Computed values

orthorhombic Co1 Zn2 (Cmcm, no. 63)
functional: r2SCAN
mean Bader charge (Co): -0.17 e
mean Bader charge (Zn): 0.08 e

monoclinic La1 Pt2 Sr1 (P21/m, no. 11)
functional: r2SCAN
elastic constant (C11): 102 GPa
elastic constant (C12): 61.0 GPa
elastic constant (C13): 45.7 GPa
elastic constant (C22): 96.5 GPa
elastic constant (C23): 59.9 GPa
elastic constant (C33): 96.0 GPa

Mg4Rh3Cu (I4/mmm)
functional: r2SCAN
unscreened plasma energy of free electrons: 5.33 eV
least unscreened plasma energy over polarisations: 4.91 eV
lowest plasmon: 15.03 eV
plasmonic quality −ε1/ε2 at 633 nm: 0.59
sunlight absorbed by an opaque piece: 35 %
daylight through a 10 nm film: 30 %

triclinic C6H6BrCdNO3 (P-1, no. 2)
functional: r2SCAN+rVV10
field gradient Vzz (Br): -10.8 ×10²¹ V/m²
field gradient's asymmetry (Br): 0.57
quadrupole coupling size (Br): 80.5 MHz
highest NQR line (Br): 42.4 MHz